Task: estimate the DFT-PBE result for PbB2GeO6 (R-3) (on the lattice of PbB2SiO6).
Answer: mean distance to the nearest neighbour 1.539 Å and mean distance from the Ge site to its 6 nearest neighbours 1.886 Å

Task: estimate the GFN1-xTB (tight binding) result for GeSi2N4 (Pm, No. 6) (-3% biaxial strain in the (100) plane).
Answer: volume 11.4 Å³/atom

Q: What does DFT (LDA) give for Ni2In3 (P-3m1, No. 164)?
A: The density of states within about 0.2 eV of the Fermi level is 0.318 states/eV per atom.

Q: What does GW (G₀W₀@PBE) give for HfSnO4 (Cmmm, No. 65) (+2% uniaxial strain along [010])?
A: The computed band gap is 3.89 eV.

Task: estimate the DFT-PBEsol result for TiVO4 (P21/c).
Answer: density of states within about 0.4 eV of the Fermi level 0.421 states/eV per atom, spin polarisation near the Fermi level 81.91 % and largest spin moment on one atom 0.907 μB

Task: estimate the DFT (LDA) result for a sheet of niobium(IV) selenide (+2% biaxial strain in its plane).
Answer: density of states within about 0.2 eV of the Fermi level 0.892 states/eV per atom, energy relative to the unstrained cell 9.757 meV/atom and mean in-plane stress, positive in tension 2.447 N/m

Q: What does PET-OMat-S (machine-learned potential) give for Ni3Fe (R-3m, No. 166) (-2.4% uniaxial strain along [0001])?
A: The energy relative to the unstrained cell is 6.664 meV/atom and the uniaxial stress, positive in tension is -8.165 GPa.

Q: What does DFT-PBE give for Zr2TiN3 (C2/m)?
A: The density of states within about 0.4 eV of the Fermi level is 0.349 states/eV per atom.

Q: What does DFT-PBEsol give for GaAl5As6 (Pmm2, No. 25)?
A: The lattice constant a is 4.017 Å, the lattice constant b is 12.06 Å, the lattice constant c is 5.672 Å, the density is 3.953 g/cm³ and the mean distance to the nearest neighbour is 2.458 Å.

Task: estimate the SCAN result for a sheet of chromic chloride (on the lattice of CrBr3).
Answer: net moment 0.75 μB/atom

Q: What does PET-OMAD-S (machine-learned potential) give for InAl2As3 (Imm2)?
A: The volume is 24.5 Å³/atom.

Q: What does DFT-PBE give for a sheet of GdLuBr6?
A: The largest spin moment on one atom is 6.766 μB.

Q: What does DFT-PBE give for AlB2-type ZrB2 (P6/mmm)?
A: The density of states within about 0.2 eV of the Fermi level is 0.105 states/eV per atom, the Drude plasma energy (mean over directions) is 4.360 eV, the Drude plasma energy (in the basal plane) is 4.426 eV, the Drude plasma energy (along c) is 4.225 eV, the resistivity times mean free path, ρλ (mean over directions) is 23.46 10⁻¹⁶ Ω m² and the resistivity times mean free path, ρλ (in the basal plane) is 22.71 10⁻¹⁶ Ω m².

Q: What does GW (G₀W₀@PBE) give for 4H diamond (carbon)?
A: The computed band gap is 5.79 eV.
Measurements on C (phase not stated) find a band gap of 5.5 eV (indirect).

Task: estimate the SCAN result for a sheet of ordered Ge0.25Sn0.75O.
Answer: computed band gap 2.72 eV

Task: estimate the PET-OMat-S (machine-learned potential) result for CeLaSb2Te2 (P4mm) (-1.5% uniaxial strain along [100]).
Answer: energy relative to the unstrained cell 1.476 meV/atom and uniaxial stress, positive in tension -1.055 GPa

Task: estimate the DFT-r2SCAN result for vacancy-ordered double perovskite Rb2SnBr6 (Fm-3m).
Answer: volume 34.5 Å³/atom

Q: What does DFT-r2SCAN give for PbSi3C2Ge2 (P3m1, No. 156)?
A: The density of states within about 0.2 eV of the Fermi level is 0.100 states/eV per atom.

Q: What does revTPSS give for SnSi3O8 (Cmmm)?
A: The hole mass (harmonic mean over directions) is 1.354 m_e.

Task: estimate the DFT-PBEsol result for CeYNi6B4 (P6/mmm, No. 191).
Answer: density 7.859 g/cm³, mean distance to the nearest neighbour 2.226 Å, lattice constant a 5.015 Å, lattice constant c 6.059 Å and mean distance from the Ni site to its 4 nearest neighbours 2.095 Å

Q: What does DFT-PBEsol give for Gd2Mo2O7 (Fd-3m) (+1% uniaxial strain along [001], other dimensions held)?
A: The mean distance to the nearest neighbour is 2.082 Å, the shortest distance from Mo to its first shell of neighbours is 2.023 Å and the longest distance from Mo to its first shell of neighbours is 2.025 Å.

Task: estimate the CHGNet 0.3.0 (machine-learned potential) result for BaSrHfTiO6 (F-43m, No. 216) (at 20 GPa).
Answer: volume 12.3 Å³/atom

Task: estimate the DFT-PBE result for 1H-CaAlSi (P-6m2, No. 187) (+0.5% biaxial strain in the (0001) plane).
Answer: density of states within about 0.2 eV of the Fermi level 0.349 states/eV per atom, mean Fermi velocity 6.503 10⁵ m/s, energy relative to the unstrained cell 0.613 meV/atom and mean in-plane stress, positive in tension 0.964 GPa

Q: What does PBE+D3(BJ) give for Ta2W2S5Se3 (Cm, No. 8) (+4.5% biaxial strain in the (100) plane)?
A: The lattice constant a is 24.94 Å, the lattice constant b is 3.428 Å, the lattice constant c is 5.936 Å, the density is 7.586 g/cm³, the mean distance to the nearest neighbour is 2.482 Å and the shortest distance from Ta to its first shell of neighbours is 2.478 Å.